Simulation summary

formula; space group; system; theory; remark; result
tetragonal ZrO2; -; rhenium atom occupying a zirconium lattice site (Re_{Zr}), each chemical potential set to the energy per atom of the pure element; rev-vdW-DF2 with HSE06 band edges; not checked against measurements; "formation energy with Fermi level in mid gap 7.30 eV; most stable charge with Fermi level in mid gap 1 e"
cubic Sc2O3; Ia-3; Cr on Sc's site, on the 8a site with 6 O neighbours at a mean 2.12 Å, with the pure elements as reservoirs; HSE06 hybrid DFT; "a hybrid suits this metal reservoir poorly; not checked against measurements"; "formation energy with Fermi level in mid gap 3.63 eV; most stable charge with Fermi level in mid gap 0.00 e; formation energy with Fermi level at valence band top (charge +2) 1.83 eV; formation energy with Fermi level at valence band top (charge +1) 2.24 eV; formation energy with Fermi level at valence band top (charge 0) 3.63 eV; formation energy with Fermi level at valence band top (charge -1) 8.36 eV"
Al7BN8; Cm, no. 8; chlorine atom occupying a nitrogen lattice site (Cl_{N}), ordered alloy, lattice site 2a, coordination shell B ×1, Al ×3 at avg. 1.83 Å, μi = μi(pure element); HSE06 hybrid DFT; "a lower state may be missing; not checked against measurements"; "formation energy with Fermi level in mid gap 2.66 eV; most stable charge with Fermi level in mid gap 2 e; formation energy with Fermi level at valence band top (charge +2) -2.39 eV"
2H-WS2; P63/mmc; Ir on W's site, with the pure elements as reservoirs; HSE06 hybrid DFT; "a hybrid suits this metal reservoir poorly; not checked against measurements"; "formation energy with Fermi level in mid gap 4.08 eV; most stable charge with Fermi level in mid gap -1 e; formation energy with Fermi level at valence band top (charge +1) 3.85 eV; formation energy with Fermi level at valence band top (charge 0) 4.15 eV; formation energy with Fermi level at valence band top (charge -1) 4.87 eV"
β-Si3N4; -; interstitial aluminum atom (Al_{i}), each chemical potential set to the energy per atom of the pure element; r²SCAN with HSE06 band edges; "a lower state may be missing; not checked against measurements"; "formation energy with Fermi level in mid gap 4.28 eV; most stable charge with Fermi level in mid gap 1 e"
monoclinic HfO2; P2_1/c, no. 14; interstitial cobalt atom (Co_{i}), each chemical potential set to the energy per atom of the pure element; HSE06 hybrid DFT; "a lower state may be missing; a hybrid suits this metal reservoir poorly; not checked against measurements"; "formation energy with Fermi level in mid gap 1.61 eV; most stable charge with Fermi level in mid gap 2 e; formation energy with Fermi level at valence band top (charge +3) -5.10 eV; formation energy with Fermi level at valence band top (charge +2) -4.08 eV; formation energy with Fermi level at valence band top (charge +1) -1.08 eV; formation energy with Fermi level at valence band top (charge 0) 3.56 eV"
wurtzite CdSe; -; interstitial sodium atom (Na_{i}), each chemical potential set to the energy per atom of the pure element; r²SCAN+rVV10 with HSE06 band edges; "a lower state may be missing; not checked against measurements"; "formation energy with Fermi level in mid gap -1.54 eV; most stable charge with Fermi level in mid gap 1 e"
rhombohedral Sb2Te3; R-3m; N on Te's site, on the 6c site with 3 Sb neighbours at a mean 3.00 Å, with the pure elements as reservoirs; rev-vdW-DF2 with HSE06 band edges; "an unsure finite-size correction; not checked against measurements"; "formation energy with Fermi level in mid gap 1.83 eV; most stable charge with Fermi level in mid gap -1 e"